DFT results

| Formula | Space group | Case | Theory | Maximum spin magnetic moment on a single atom [μB] |
|---|---|---|---|---|
| CoCl2 | - | sheet | r²SCAN | 2.608 |
| Ca2Cr6P5 | I4/mmm, no. 139 | - | PBE | 2.380 |
| MnIrGe | Pnma | - | PBE | 3.550 |
| BiCoO2S | Pmm2, no. 25 | under 4.5 GPa pressure | rev-vdW-DF2 | 1.563 |
| CsNiGeO4 | P63, no. 173 | - | r²SCAN | 1.970 |
| Na2MnF6 | Fm-3m | - | LDA+U | 2.893 |
| Eu2Cd6Zn11 | R-3m, no. 166 | - | PBE+U | 6.740 |
| LaCrTeO6 | P-31c, no. 163 | - | HSE06 | 2.849 |